rhombohedral BaTiO3 (R3m), Ru on Ti's site
functional: DD-RSH-CAM
zero-phonon line (ZPL) for electron capture at q = +1: 2.71 eV
Franck–Condon relaxation energy on electron trapping by the +1 charge state: 1.04 eV
mean energy of the phonons coupled to electron capture by a center of charge +1: 77 meV
Huang–Rhys factor S (lower bound, electron capture, q = +1): 13.5
classical barrier for electron capture by multiphonon emission at a center of charge +1: 0.67 eV
peak emission energy Eem for electron capture at charge +1 (if radiative): 1.67 eV

InAlP2 (P-4m2), interstitial Ar
functional: r2SCAN with HSE06 band edges
remark: the carriers may be the host's own; a lower state may be missing
zero-phonon line (ZPL) for electron capture at q = +2: 1.65 eV
Franck–Condon relaxation energy on electron trapping by the +2 charge state: 0.83 eV
mean energy of the phonons coupled to electron capture by a center of charge +2: 18 meV
Huang–Rhys factor S (lower bound, electron capture, q = +2): 45.2
classical barrier for electron capture by multiphonon emission at a center of charge +2: 0.20 eV
full width at half maximum of the emission band at 300 K for electron capture at charge +2: 0.50 eV

hafnium oxide (No. 137), Hf-site vanadium
functional: r2SCAN with HSE06 band edges
remark: a charge may not be stable; this method missed its lab check on levels
zero-phonon line (ZPL) for electron capture at q = 0: 3.36 eV
Franck–Condon relaxation energy on electron trapping by the 0 charge state: 1.41 eV
mean energy of the phonons coupled to electron capture by a center of charge 0: 65 meV
Huang–Rhys factor S (lower bound, electron capture, q = 0): 21.6
classical barrier for electron capture by multiphonon emission at a center of charge 0: 0.68 eV
full width at half maximum of the emission band at 300 K for electron capture at charge 0: 0.77 eV

YAG garnet, Ce_Al defect, site 16a, first coordination shell 6 × O, average site–O distance 1.92 Å
functional: DFT-HSE06
remark: not checked against measurements
zero-phonon line energy E_ZPL for capture of a hole by the defect with charge 0: 3.75 eV
E_rel (h⁺ capture at q = 0): 1.19 eV
mean energy of the phonons coupled to hole capture by a centre of charge 0: 78 meV
lower bound on the HR factor for hole capture at charge 0: 15.2
classical energy barrier for hole capture by multiphonon emission at charge 0: 1.38 eV
luminescence band maximum for radiative capture of a hole by the defect with charge 0: 2.56 eV

ordered Ga0.875Al0.125As (No. 216), C_Ga defect, ordered-alloy cell, site 4a, As coordination number 4, mean interatomic distance to these As atoms 2.46 Å
functional: r2SCAN with HSE06 band edges
remark: this method missed its lab check on levels
zero-phonon line energy E_ZPL for capture of a hole by the defect with charge 0: 0.98 eV
E_rel (h⁺ capture at q = 0): 0.08 eV
emission bandwidth at 300 K for hole capture by a center of charge 0: 0.15 eV

Al4Sb3As (P-43m), Pb on Al's site, an ordered alloy
functional: DFT-HSE06
remark: this method missed its lab check on levels
zero-phonon line energy E_ZPL for capture of a hole by the defect with charge 0: 1.01 eV
E_rel (h⁺ capture at q = 0): 0.16 eV
mean energy of the phonons coupled to hole capture by a centre of charge 0: 24 meV
lower bound on the HR factor for hole capture at charge 0: 6.7
classical energy barrier for hole capture by multiphonon emission at charge 0: 1.14 eV
luminescence band maximum for radiative capture of a hole by the defect with charge 0: 0.85 eV

Al2SbAs (P-4m2), Rh on Al's site, an ordered alloy
functional: r2SCAN+rVV10 with HSE06 band edges
zero-phonon line (ZPL) for electron capture at q = +1: 0.99 eV
Franck–Condon relaxation energy on electron trapping by the +1 charge state: 0.14 eV
mean energy of the phonons coupled to electron capture by a center of charge +1: 27 meV
Huang–Rhys factor S (lower bound, electron capture, q = +1): 5.2
classical barrier for electron capture by multiphonon emission at a center of charge +1: 1.25 eV
full width at half maximum of the emission band at 300 K for electron capture at charge +1: 0.21 eV

Pb2ZrTiO6 (R3m), Sn on Ti's site
functional: DD-RSH-CAM
zero-phonon line (ZPL) for electron capture at q = +1: 4.23 eV
Franck–Condon relaxation energy on electron trapping by the +1 charge state: 0.91 eV
mean energy of the phonons coupled to electron capture by a center of charge +1: 46 meV
classical barrier for electron capture by multiphonon emission at a center of charge +1: 3.02 eV
peak emission energy Eem for electron capture at charge +1 (if radiative): 3.32 eV
full width at half maximum of the emission band at 300 K for electron capture at charge +1: 0.57 eV